tetragonal Pr$_2$MoC$_2$ (P4$_2$/mnm, #136) by r²SCAN → plasma energy ħω_p 2.1 eV, rms Fermi velocity 0.24 ×10⁶ m/s, logarithmic average phonon frequency ω$_{log}$ 26 meV, Allen–Dynes root-mean-square phonon frequency ω$_2$ 39 meV, EPC constant λ × second moment of the phonon energy ⟨ω²⟩ 760 meV², phonon energy at which the cumulative electron-phonon coupling λ(ω) reaches half its total 23 meV
hexagonal IrAl$_3$ (P6$_3$/mmc, #194) by r²SCAN → plasma energy ħω_p 3.4 eV, rms Fermi velocity 0.54 ×10⁶ m/s, logarithmic average phonon frequency ω$_{log}$ 13 meV, Allen–Dynes root-mean-square phonon frequency ω$_2$ 20 meV, EPC constant λ × second moment of the phonon energy ⟨ω²⟩ 250 meV², phonon energy at which the cumulative electron-phonon coupling λ(ω) reaches half its total 14 meV
monoclinic Sc$_6$As$_5$S (C2/m, #12) by r²SCAN → plasma energy ħω_p 3.4 eV, rms Fermi velocity 0.70 ×10⁶ m/s, total DOS at the Fermi level (both spins) 0.18 per eV per atom, electron-phonon coupling parameter λ$_{ep}$ 0.14, electron-phonon coupling parameter for transport 0.17, phonon energy at which the cumulative transport electron-phonon coupling reaches half its total 29 meV
cubic MnIr$_3$ (Pm$\bar{3}$m, #221) by PBEsol → plasma frequency per spin channel 4.2 eV, N(E$_F$) per spin 0.47 per eV per atom, λ$_e$-ph (spin-up and spin-down carriers, each) 0.60, transport electron-phonon coupling constant for each spin channel 0.59
orthorhombic FePt$_5$ (Cmmm, #65) by PBEsol → majority-spin plasma energy 4.0 eV, density of states at the Fermi energy in the majority spin channel 0.50 per eV per atom, electron-phonon coupling strength in the majority-spin channel 0.31, majority-spin transport electron-phonon coupling constant 0.30, minority-spin plasma energy 3.3 eV, minority-spin DOS at E$_F$ 0.54 per eV per atom
Mg3RhAu2In3 (P-62m) by r²SCAN → plasma energy ħω_p 5.1 eV, rms Fermi velocity 0.85 ×10⁶ m/s, logarithmic average phonon frequency ω$_{log}$ 9.1 meV, Allen–Dynes root-mean-square phonon frequency ω$_2$ 14 meV, EPC constant λ × second moment of the phonon energy ⟨ω²⟩ 61 meV², phonon energy at which the cumulative electron-phonon coupling λ(ω) reaches half its total 8.4 meV
YPdCuSi2 (I-4m2) by r²SCAN → plasma energy ħω_p 5.5 eV, rms Fermi velocity 0.78 ×10⁶ m/s, logarithmic average phonon frequency ω$_{log}$ 20 meV, Allen–Dynes root-mean-square phonon frequency ω$_2$ 26 meV, EPC constant λ × second moment of the phonon energy ⟨ω²⟩ 210 meV², phonon energy at which the cumulative electron-phonon coupling λ(ω) reaches half its total 17 meV
orthorhombic YNiAl$_4$ (Cmcm, #63) by r²SCAN → plasma energy ħω_p 4.4 eV, rms Fermi velocity 0.60 ×10⁶ m/s, logarithmic average phonon frequency ω$_{log}$ 22 meV, Allen–Dynes root-mean-square phonon frequency ω$_2$ 26 meV, EPC constant λ × second moment of the phonon energy ⟨ω²⟩ 220 meV², phonon energy at which the cumulative electron-phonon coupling λ(ω) reaches half its total 23 meV
NdRh3C (Pm-3m) by r²SCAN → plasma energy ħω_p 2.6 eV, rms Fermi velocity 0.54 ×10⁶ m/s, logarithmic average phonon frequency ω$_{log}$ 16 meV, Allen–Dynes root-mean-square phonon frequency ω$_2$ 24 meV, EPC constant λ × second moment of the phonon energy ⟨ω²⟩ 130 meV², phonon energy at which the cumulative electron-phonon coupling λ(ω) reaches half its total 16 meV
MgZn2-type ThTc$_2$ by PBEsol + SOC → plasma energy ħω_p along a 4.0 eV, Drude plasma energy ħω_p in the c direction 2.1 eV
hexagonal Ti$_3$GeN$_2$ (P6$_3$/mmc, #194) by r²SCAN → plasma energy ħω_p along a 3.7 eV, Drude plasma energy ħω_p in the c direction 3.5 eV
trigonal Rh$_3$Zn$_2$Sn (P$\bar{3}$m1, #164) by r²SCAN → plasma energy ħω_p along a 4.9 eV, Drude plasma energy ħω_p in the c direction 4.0 eV